According to hybrid DFT (HSE06), a N-for-O substitution (N_O) in monoclinic hafnium dioxide (charge 0, spin 1/2, on the O site with 3 Hf at a mean 2.08 Å, about C1 symmetry, nucleus: Hf with 6 O at 2.05 to 2.27 Å and 1 N at 2.11 Å, 2.11 Å from the atom with the most spin) (remark: this charge is never the stable one; the isotropic part lacks core polarization) has an isotropic ¹⁷⁷Hf hyperfine coupling a of -22.6 MHz and an axial ¹⁷⁷Hf hyperfine coupling b (A∥ = a + 2b) of 1.68 MHz.
According to PBE0-D3(BJ)//ωB97X-D3(BJ), gaseous SiMe3(O2CH) (name: (formato)trimethylsilane) (remark: not checked against measurements) has a vertical ionization energy of 10.15 eV and an adiabatic ionization energy of 9.24 eV.
At the scalar-relativistic r2SCAN level, an isolated system of one neutral tin atom and one neutral iodine atom (lowest electronic state found, spin-unrestricted) shows an expectation value of S² (0.35 Å apart) of 0.75, an expectation value of S² (0.4 Å apart) of 0.75, an expectation value of S² (0.45 Å apart) of 0.75, an expectation value of S² (0.5 Å apart) of 0.76, an expectation value of S² (0.6 Å apart) of 1.74 and an expectation value of S² (0.7 Å apart) of 8.75.
According to scalar-relativistic r2SCAN, an isolated system of one neutral chromium atom and one neutral tantalum atom (lowest electronic state found, spin-unrestricted) has a net number of unpaired spins (0.7 Å apart) of 1, a net number of unpaired spins (0.8 Å apart) of 1, a net number of unpaired spins (0.9 Å apart) of 1, a net number of unpaired spins (1 Å apart) of 1, a net number of unpaired spins (1.1 Å apart) of 1 and a net number of unpaired spins (1.2 Å apart) of 1.
At the PBEsol ΔSCF on r2SCAN+rVV10 geometries level, an O atom (bonded to C and Si, and to W of the surface) of intact adsorbed SiMe3(OMe) on W(110) (clean surface) (coverage 0.88 per nm²) (remark: not checked against measurements) shows a core-level O 1s binding-energy shift (relative to O bonded to C and Si in gaseous SiMe3(OMe), after adding the adsorbate-free surface's work function) of 0.28 eV.
At the HSE06 on r2SCAN+rVV10 geometries level, a free-standing (110) film of 6 cation layers cut from monoclinic (P21/c) Hf0.5Zr0.5O2 (Hf and Zr in alternate planes, bare) (remark: not checked against measurements) shows a surface energy (mean of both faces) of 1.43 J/m², an energy relative to the bulk monoclinic (P21/c) phase of 567.8 meV per cation, an energy of the crystal that it was cut from relative to the bulk monoclinic (P21/c) phase of 0.1 meV per cation and a magnitude of the difference between its faces' vacuum levels of 0.00 eV.
At the scalar-relativistic PBE0 level, an isolated system of one neutral chromium atom and one neutral gold atom (lowest electronic state found, relative to the separate atoms) (remark: not checked against measurements) shows an interaction energy (0.3 Å apart) of 10466.4 eV, an interaction energy (0.35 Å apart) of 6965.2 eV, an interaction energy (0.4 Å apart) of 4739.4 eV, an interaction energy (0.45 Å apart) of 3327.3 eV, an interaction energy (0.5 Å apart) of 2404.2 eV and an interaction energy (0.6 Å apart) of 1319.1 eV.
According to DD-RSH-CAM, interstitial Cl in ZnTe (F-43m) (remark: a lower state may be missing; spin-orbit coupling matters here, and is left out; this method missed its lab check) has a transition level above valence band (+1/-1) of 1.01 eV and a transition level below conduction band (+1/-1) of 1.80 eV.